Computed values

crystal  space group  functional  net magnetic moment [μB per atom]
gadolinium orthoarsenate  I4_1/amd  PBEsol  1.17